Computed values

surface decomposition of SiHCH3* to SiCH3* + H* on the Si termination of Mo5Si3(110) was studied in harmonic transition-state theory on rev-vdW-DF2 (remark: this method missed its lab check on barriers), where its log10 of the forward rate constant in s⁻¹ at 200 °C equals 9.7, its log10 of the forward rate constant in s⁻¹ at 300 °C equals 10.2, its log10 of the forward rate constant in s⁻¹ at 400 °C equals 10.6 and its log10(k_rev/s⁻¹) at 300 °C, per site at unit coverages equals 7.1.
Within HSE06 ΔSCF on r²SCAN+rVV10 geometries, a C atom (bonded to O and Co; C-O 1.14 Å, C-Co 1.80 Å; one of 5 alike) of intact adsorbed dicobalt hexacarbonyl tert-butylacetylene on fluorinated m-HfO2(-111) slab with 18.3 F atoms per nm² of surface (surface coverage 0.76 nm⁻²) (remark: its lab check passed, but had no case like this; the surface is metastable, as it has a lower form; a bond of the surface opens; less sure, as electrons probably drifted into a level that the hole pulls down) is found to have a BE(C 1s) relative to E_vac of the surface prior to adsorption (single-line experimental calibration) of 293.55 eV.
oxygen vacancy in amorphous In–Ti–O (In:Ti = 5:1) (averaged across sites) was studied in DD-PBE0 + transition-state theory with r²SCAN prefactors (remark: a learned potential made the glass; not checked against measurements), where its log10 of the vacancy hop rate (s⁻¹), lowest-barrier hop, charge state +2, 100 °C equals 5.5 and its log10 of the vacancy hop rate (s⁻¹), lowest-barrier hop, charge state +2, 250 °C equals 7.6.
the reaction 1/2 [Cu(Me-amd)]2(g) + 1/8 O2(g) → Cu(s) + 3/4 HMe-amd(g) + 1/4 CH3NC(CH3)NCO(g) (HMe-amd: N,N'-dimethylacetamidine, Me-amd: N,N'-dimethylacetamidinate) was studied in optB88-vdW//rev-vdW-DF2 (remark: this method missed its lab check, putting depositions too far uphill), where its reaction energy without zero-point or thermal corrections equals -0.74 eV, its reaction free energy ΔG(T = 200 °C, pi = 1 bar for each gas) equals -1.13 eV, its reaction free energy ΔG(T = 300 °C, pi = 1 bar for each gas) equals -1.21 eV and its reaction free energy ΔG(T = 400 °C, pi = 1 bar for each gas) equals -1.29 eV.
Within HSE06 at r²SCAN's lattice, the S–N complex (SO–NO) in B4 ZnO (charge state +2, C1 symmetry) is found to have a d(S–N) at the defect of 1.665 angstrom.
Within RPBE on r²SCAN geometries, K diffusing by the vacancy mechanism in OsAl (Pm-3m) (substituting for Al, as a complex with a vacant Al site) (remark: not checked against measurements; activation energies built on it missed their lab check) is found to have a 3D migration barrier of 3.82 eV and an E_saddle,max (solute hops) − E_min (solute–vacancy pair) of 3.82 eV.
Within rev-vdW-DF2//r²SCAN+rVV10, the reaction Sb2(g) → Sb2* (adsorption of a growth species) on clean InAs(001)-β2(2×4) (2.96 nm² cell) (remark: not checked against measurements) is found to have an energy of adsorption (negative when energetically favourable) of -1.60 eV.
An O atom (bonded to 1 Ga and 3 Zn; 3.26 Å from the defect) at an O vacancy (charge +2; the missing O was bonded to 4 Zn; nearest metals Zn at 2.2 Å, Zn at 2.5 Å, Zn at 2.6 Å, Ga at 3.3 Å and Ga at 3.6 Å) in amorphous In-Ga-Zn oxide (In:Ga:Zn = 1:1:2) was studied in LAK on r²SCAN geometries (remark: such values missed their lab check; a learned potential made the glass), where its nuclear quadrupole coupling constant C_Q of ¹⁷O equals 2.77 MHz.
Te on Si's site next to interstitial O in diamond cubic Si (Fd-3m) (charge +1, spin 1/2, about Cs symmetry, nucleus: Si with 3 Si at 2.32 to 2.35 Å and 1 Te at 2.68 Å, with the most spin, mean of 2 alike) was studied in HSE06 (remark: probably depends on the cell's size; the isotropic part lacks core polarization), where its ²⁹Si isotropic hyperfine coupling constant equals -28.0 MHz and its ²⁹Si anisotropic hyperfine parameter b (with A∥ = a + 2b) equals -13.4 MHz.
Within HSE06 on r²SCAN geometries, an O atom (bonded to 1 In and 3 Zn; 3.89 Å from the defect) at an O vacancy (charge +2; the missing O was bonded to 2 In and 1 Zn; nearest metals In at 2.1 Å, Zn at 2.2 Å, In at 2.3 Å, Zn at 2.6 Å and Zn at 3.2 Å) in amorphous InZnO_x (In/Zn = 1/2) (remark: such values missed their lab check; a learned potential made the glass) is found to have a nuclear quadrupole coupling constant C_Q of ¹⁷O of 3.21 MHz.
Within ωB97X-D3(BJ), the product complex of the gas-phase ligand exchange BCl2CH3 + Al(CH3)3 → BCl(CH3)2 + Al(CH3)2Cl (singlet) is found to have a ΔS with respect to the free reactants at 298 K and 1 bar of -185.1 J/(mol K), a Cl–Al distance for the extra bond between the two reactants of 2.29 angstrom, a Mayer bond order (MBO) of the additional Cl–Al bond linking the reactants of 0.64 and a net Hirshfeld charge on the first reactant moiety of 0.00 e.
Within LAK with a full core hole on r²SCAN geometries, an O atom (of a hydroxyl; neighbours Ga at 1.88 Å (which has 4 O), In at 2.15 Å (6 O); H at 0.988 Å; 0.99 Å from the defect) at interstitial H (charge +1; as a hydroxyl; nearest metals Ga at 2.4 Å, In at 2.5 Å, Ga at 2.5 Å, Ga at 2.8 Å and Ga at 3.0 Å) in amorphous InGaZnO_x (In/Ga/Zn molar ratio 2/3/1) (remark: such values missed their lab check; a learned potential made the glass; includes a lasting rearrangement of the glass) is found to have a defect-induced shift of the same atom's O K-edge onset of 1.96 eV and a shift in the center of gravity of the O K-edge absorption relative to the same atom without the defect of 0.87 eV.
An O atom (bonded to 4 In; to 3 In without the defect; 3.20 Å from the defect) at an O vacancy (charge +2; the missing O was bonded to 2 In and 1 Ga; nearest metals In at 1.9 Å, In at 2.3 Å, Ga at 2.6 Å, Ga at 3.1 Å and In at 3.2 Å) in amorphous InGaO_x (In/Ga = 1/1) was studied in LAK on r²SCAN geometries (remark: such values missed their lab check; a learned potential made the glass), where its nuclear quadrupole coupling constant C_Q of ¹⁷O equals 2.83 MHz.
magnesium-doped tetragonal Hf0.5Zr0.5O2 (space group P42/nmc) with Mg on 6.25% of its cation sites and compensating vacancies on 3.12% of its O sites (in-plane lattice fixed to the polar phase's (111) plane at -2% biaxial strain, most stable orientation of this phase, one Hf15Zr15Mg2O62 special quasirandom structure) was studied in LDA (remark: the same calculation in r2SCAN+rVV10 missed its lab check; the tetragonal cell is distorted, and is tetragonal only on average), where its εr^S (static, mean) equals 29.9, its out-of-plane static permittivity at fixed strain, fourfold axis about 55° from the film normal equals 29.5, its lowest eigenvalue of the clamped static dielectric tensor equals 21.0, its second-largest principal static permittivity at constant strain equals 30.1 and its largest eigenvalue of the static dielectric tensor at fixed strain equals 38.6.
Within r2SCAN, an O atom (bonded to 1 In and 3 Zn; 3.09 Å from the defect) at interstitial H (charge +1; as a hydroxyl; nearest metals Zn at 2.4 Å, Zn at 2.4 Å, Zn at 2.6 Å, In at 2.6 Å and In at 2.9 Å) in amorphous InZnO_x (In/Zn = 1/3) (remark: not checked against measurements; a learned potential made the glass; without the cell's charged background, about 0.2 eV higher per unit of positive charge; with the core hole its sign may differ) is found to have an initial-state O 1s core-level binding energy shift relative to the O average in the defect-free film of 0.04 eV and an initial-state O 1s core-level binding energy shift relative to the same atom in the defect-free structure of 0.31 eV.
The Cu–B complex (CuGa–BGa) in zinc-blende GaAs (net charge 0 e) was studied in r2SCAN (remark: the ground state's spin is unsure), where its Ga Bader charge (one atom, 5.9 Å from the defect center) equals 0.66 e.
Within r2SCAN, anatase TiO2:F (I41/amd) with F_O on 3.12% of O sites, 1.8×10²¹ cm⁻³ (without spin-orbit coupling, periodic arrangement of neutral dopant atoms, undoped bulk r2SCAN cell dimensions) (remark: the same calculation in HSE06 missed its lab check) is found to have a computed electron-induced band gap change in the pristine host (jellium model, equal carrier density) of 0.085 eV, a Drude effective mass of the pure host with as many conduction electrons on a homogeneous positive background of 1.11 mₑ and an intraband plasma frequency of the pure host at equal electron doping with a homogeneous neutralizing background of 1.51 eV.
gaseous CCl4 (name: carbon tetrachloride) was studied in binary-encounter-Bethe (BEB) theory on G0W0 levels//ωB97X-D3(BJ) (remark: not checked against measurements), where its position of the maximum in the electron ionisation cross-section equals 70 eV.
The band of the O-H stretch of weakly hydrogen-bonded OH bonded to Si (one mode per cell) at the reacting site before the step O-Ru(C5H5)* + H2O + H2O → O-Ru(OH)* + CpH + H2O (earlier: RuCp2 binds at O-H and loses Cp as CpH) on α-cristobalite SiO2(101) with a single-silanol density of 4.9 nm⁻² (cell covering 1.6 square nanometres) was studied in PBEsol (remark: not checked against measurements; rough, from few k-points), where its IR intensity per cell summed over both in-plane directions equals 540 km/mol.
Within r2SCAN, the Si–N complex (SiHf–NO) in HfSiO4 (I4_1/amd) (net charge -1 e) is found to have a Si Bader charge (one atom, 0.9 Å from the defect center) of 3.14 e, an O Bader charge (one atom, 1.9 Å from the defect center) of -1.59 e, a q_Bader(O) averaged over 2 atoms 2.1 Å from the defect center of -1.59 e, a Si Bader charge (one atom, 2.5 Å from the defect center) of 3.15 e, a Hf Bader charge (one atom, 2.5 Å from the defect center) of 2.68 e and a Bader charge on a single O atom at 2.9 Å from the defect centre, the lower of 2 distinct values there of -1.53 e.
Within HSE06 on r²SCAN geometries, a Zn atom (bonded to 4 O at 1.92 to 2.04 Å) in amorphous GaZnO_x (Ga/Zn = 5/1) (no defects, quench #7) (remark: such values missed their lab check; a learned potential made the glass) is found to have a ⁶⁷Zn quadrupolar coupling constant C_Q of -19.4 MHz.
A Si atom (in Cl5Si2; bonded to 2 Cl and Si, and to Ge of the surface) of the adsorbed product of the step Ge-H* + Si2Cl6 → Ge-Si(SiCl3)Cl2* + HCl (SiCl3 = trichlorosilyl) on 2×1-reconstructed Ge(100) slab with both atoms of every dimer singly H-terminated (surface coverage 0.78 nm⁻²) was studied in HSE06 ΔSCF on r²SCAN+rVV10 geometries (remark: its lab check passed, but had no case like this; the product may have lower forms), where its BE(Si 2p3/2) relative to E_vac of the surface prior to adsorption (single-line experimental calibration) equals 106.34 eV.
near-interfacial oxygen vacancy in the SiO2/Si(110) system (0.7 Å into a-SiO2 from interface 1, 2 Si neighbors (EF = E_VBM of Si, μ set by O2 molecules)) was studied in HISS (remark: one site in one model; not checked against measurements), where its formation energy for a defect charge of 0 equals 5.37 eV.
Within HSE06 on r²SCAN geometries, an In atom (neighbours O at 2.04, 2.10, 2.10 and 2.23 Å; H at 1.89 Å; nearest metal In at 3.14 Å; 1.89 Å from the defect) at an O vacancy holding one H (charge +1; as H on metal; the missing O was bonded to 4 In; nearest metals In at 2.0 Å, In at 2.2 Å, In at 2.2 Å, In at 2.3 Å and Ga at 3.3 Å) in amorphous In-Ga-Zn oxide (In:Ga:Zn = 3:2:1) (remark: such values missed their lab check, which had only other elements; a learned potential made the glass) is found to have a C_Q(¹¹⁵In) of 177 MHz and a quadrupolar asymmetry parameter ηQ of 0.66.